1. nitrogen on the oxygen site near the interface of a-HfO$_{2}$ on a-In$_{2}$O$_{3}$, 2.3 Å from interface 1 on the amorphous In$_{2}$O$_{3}$ side: TASK (remark: one site in one model; a metastable level in HSE06; the glass itself may hold the carrier; includes a wider rearrangement of the stack; an unsure charge correction; its depth differs with its charge; the same calculation in HSE06 missed its lab check) transition level above valence band of amorphous In2O3 (+7/+6) 0.32 eV